Crystal	Space group	Method	Result
GdMg3	Fm-3m	DFT-r2SCAN	plasma frequency ω_p 2.94 eV; RMS Fermi velocity 4.79 ×10⁵ m/s; product of resistivity and mean free path 28.5 ×10⁻¹⁶ Ω m²
AgNb₂S₄	#156	r²SCAN+rVV10	plasma frequency ω_p 2.38 eV; RMS Fermi velocity 3.26 ×10⁵ m/s; product of resistivity and mean free path 29.0 ×10⁻¹⁶ Ω m²; ħω_p,min 0.43 eV; maximum plasma frequency 2.90 eV; ρλ along the most favorable axis 19.6 ×10⁻¹⁶ Ω m²
Sr2Au3Ga4Al	P-4m2	DFT-r2SCAN	plasma frequency ω_p 5.20 eV; RMS Fermi velocity 7.58 ×10⁵ m/s; product of resistivity and mean free path 14.2 ×10⁻¹⁶ Ω m²; ħω_p,min 4.04 eV; maximum plasma frequency 5.70 eV; ρλ along the most favorable axis 11.5 ×10⁻¹⁶ Ω m²
Ni₅IrGe₂	#55	DFT-r2SCAN	plasma frequency ω_p 1.97 eV; RMS Fermi velocity 1.72 ×10⁵ m/s; product of resistivity and mean free path 24.9 ×10⁻¹⁶ Ω m²; ħω_p,min 1.95 eV; maximum plasma frequency 2.01 eV; ρλ along the most favorable axis 22.7 ×10⁻¹⁶ Ω m²